DFT results

r2SCAN predicts that tetragonal Sr2TeF2 (I4/mmm, no. 139) has a volume of 22.8 Å³/atom.
r2SCAN gives orthorhombic LiCu2Mn6Te9 (Pmmn, no. 59) a volume of 28.5 Å³/atom.
r2SCAN predicts that cubic NaCd12In (Fm-3c, no. 226) has a volume of 23.9 Å³/atom.
r2SCAN gives TlPbAl3SiO8 (Pc) a volume of 14.5 Å³/atom.